DFT results

P_O (site 2 of 5) in Li4MoO5 [P-1] (1-in-20 replacement) was studied in PBEsol+DMFT, where its long-time d-shell moment in the paramagnet (maximum over sites) equals 0.164 Bohr magnetons and its maximum instantaneous local moment of a d shell equals 1.627 Bohr magnetons.
Within DFT-r2SCAN, the (001) AgAl surface [Fd-3m] (6.0 Å slab) (remark: doubtful) is found to have a DOS within ~0.2 eV of EF of 0.318 states/eV per atom.
Within DFT-PBEsol, the (100) MnFeAl surface [P4/nmm] (11.2 Å slab) is found to have an electron work function of 3.84 eV.
Mo_V in VRuGa [I4mm] (1-in-9 replacement) was studied in DFT-r2SCAN, where its a-axis lattice constant equals 3.011 Å, its unit cell dimension c equals 9.003 Å, its average bond length at the dopant site (14 nearest neighbors) equals 2.787 Å and its change in average atomic volume equals 0.770 %.